Q: What does r2SCAN+rVV10 give for AlSe4W [No. 65]?
A: The density of electronic states g(E) within roughly 0.2 eV on either side of the Fermi level is 0.659 states/eV per atom.

Q: What does vdW-DF2 give for Co2FeMnNi [No. 42]?
A: The density of electronic states g(E) within roughly 0.2 eV on either side of the Fermi level is 1.535 states/eV per atom, the degree of spin polarisation around E_F is -19.63 % and the largest local magnetic moment (spin contribution) is 2.061 μB.

Task: estimate the DFT (LDA) result for TaRuCoGa [F-43m].
Answer: density of electronic states g(E) within roughly 0.2 eV on either side of the Fermi level 0.712 states/eV per atom, average Fermi velocity 2.558 10⁵ m/s, degree of spin polarisation around E_F 21.63 %, largest local magnetic moment (spin contribution) 0.552 μB, magneto-crystalline anisotropy energy per atom (positive values indicate an easy axis) 0.000 meV atom⁻¹ and MAE per unit volume (positive for easy-axis anisotropy) 0.000 MJ/m³

Q: What does DFT (PBEsol) give for Ba2CuO3 [No. 71] (-1.2% strain applied along the [010] axis)?
A: The density of electronic states g(E) within roughly 0.2 eV on either side of the Fermi level is 0.117 states/eV per atom, the ΔE vs. the undeformed cell is 1.024 meV atom⁻¹ and the uniaxial stress (+ tensile, − compressive) is -1.522 GPa.

Task: estimate the hybrid DFT (HSE06) result for Cu2Rh5 [No. 71] (cell parameters taken from Co5Cu2).
Answer: density of electronic states g(E) within roughly 0.2 eV on either side of the Fermi level 0.671 states/eV per atom

Task: estimate the LAK result for CaCu6Si2 [P4/mmm].
Answer: density of electronic states g(E) within roughly 0.2 eV on either side of the Fermi level 0.265 states/eV per atom

Task: estimate the AM05 result for Co2Se3 [P21/m] (+1% uniaxial strain along [001]).
Answer: density of electronic states g(E) within roughly 0.2 eV on either side of the Fermi level 0.753 states/eV per atom

Task: estimate the r2SCAN+D3(BJ) result for Pt2S2Se4Sn [No. 156] (-1.2% strain applied along the [1-100] axis) (remark: doubtful: the average over energy may be far from the value at the Fermi level itself, and can even change the other way).
Answer: density of electronic states g(E) within roughly 0.2 eV on either side of the Fermi level 0.086 states/eV per atom

Q: What does rev-vdW-DF2 give for Sb2Te3 [No. 166]?
A: The density of electronic states g(E) within roughly 0.2 eV on either side of the Fermi level is 0.273 states/eV per atom.

Q: What does vdW-DF-cx give for TlY2Zn2 [No. 127] (remark: doubtful)?
A: The density of electronic states g(E) within roughly 0.2 eV on either side of the Fermi level is 0.717 states/eV per atom.

Task: estimate the DFT (PBEsol) result for AlAs2Ga3N2 [No. 6] (cell parameters taken from Ga3AlN2P2).
Answer: density of electronic states g(E) within roughly 0.2 eV on either side of the Fermi level 0.055 states/eV per atom

Task: estimate the DFT (r2SCAN) result for AuBiIn2Sn [No. 156] (+1.5% biaxial strain parallel to (0001)).
Answer: density of electronic states g(E) within roughly 0.2 eV on either side of the Fermi level 0.438 states/eV per atom, ΔE vs. the undeformed cell 2.132 meV atom⁻¹ and average in-plane stress (σ_xx + σ_yy)/2 (tensile > 0) 0.790 GPa

Task: estimate the DFT (r2SCAN) result for Al3FeSc4 [No. 123] (+0.8% biaxial strain parallel to (001)).
Answer: density of electronic states g(E) within roughly 0.2 eV on either side of the Fermi level 0.312 states/eV per atom and average in-plane stress (σ_xx + σ_yy)/2 (tensile > 0) 0.859 GPa

Q: What does DFT (PBEsol) give for Br3ClI2Rb2W [No. 42] (-0.5% strain applied along the [100] axis)?
A: The density of electronic states g(E) within roughly 0.2 eV on either side of the Fermi level is 1.098 states/eV per atom, the ΔE vs. the undeformed cell is 0.016 meV atom⁻¹ and the uniaxial stress (+ tensile, − compressive) is -0.063 GPa.

Task: estimate the MS1 result for Ba2CaO6Ta [No. 12].
Answer: density of electronic states g(E) within roughly 0.2 eV on either side of the Fermi level 0.936 states/eV per atom

Q: What does DFT (PBEsol) give for CoFe4Ti [No. 216]?
A: The density of electronic states g(E) within roughly 0.2 eV on either side of the Fermi level is 1.378 states/eV per atom, the degree of spin polarisation around E_F is -36.54 % and the largest local magnetic moment (spin contribution) is 1.694 μB.